Simulation summary

[HSE06-D3(BJ)//r2SCAN+rVV10 with a ωB97M-V cluster correction] a-SiO₂ (4.1 F/nm²), etch step (*O)SiF3 + CH3F(g) → *OCH3 + SiF4(g) (CH3F breaking the last Si-O back bond; once the site has reacted with 1 HF), at the Si that starts bonded to F at 1.56, F at 1.57, F at 1.57 and O at 1.61 Å, whose 1.61 Å bond breaks, 1.45 nm² cell (remark: not checked against measurements; a better way to the gas may need less; one patch of a glass that a learned potential made; one site of one small amorphous model; the surface is metastable, as it has a lower form): energy required to desorb the volatile reaction product = 0.39 eV
[rev-vdW-DF2//r2SCAN+rVV10] β-ZrF₄(100) slab with one ZrF₄ unit added, ligand transfer F* + Hhfac → hfac* + HF, which hands hfac to the added Zr atom (originally bonded to 6 F), 1.54 nm² cell (remark: not checked against measurements; includes a rearrangement after desorption): energy of the desorbed gaseous product relative to its adsorbed state = -0.46 eV
[ωB97M-V//r2SCAN+rVV10] GaN(0001), with three Cl for every four top Ga atoms, etch step *GaCl2 + *N + HF(g) + HF(g) → *GaCl2-F + *N-H + HF(g) (HF splitting its H-F bond over GaCl2 and N, with a second HF as the proton's relay), 1.05 nm² cell (remark: not checked against measurements; a better way to the gas may need less; other bonds change too; the polar slab has an unscreened field; the product isn't quite the equation's): energy of the desorbed gaseous product relative to its adsorbed state = 0.06 eV
[r2SCAN+rVV10] Ru(0001) bearing 4.0 terrace F per nm², etch step *RuO3 + *F → RuO3F(g) (the Ru is an adatom, and takes F from the terrace), 1.01 nm² cell (remark: not checked against measurements; other bonds change too; the open-shell product is less sure; the path was followed in a higher electronic state): energy of the desorbed gaseous product relative to its adsorbed state = 5.77 eV